Calculated properties

When the reaction SiMe2(NMe2)2 → C6H17N2Si* + H* (by C-H scission; SiMe2(NMe2)2 = bis(dimethylamino)dimethylsilane) on bare Cu(111) (0.88 nm² cell) is calculated with r2SCAN+rVV10, the Bader charge of the reacting Cu atom at the transition state is 0.04 e, the Bader charge of the reacting C atom at the transition state is 0.59 e and the Bader charge of the reacting H atom at the transition state is -0.28 e.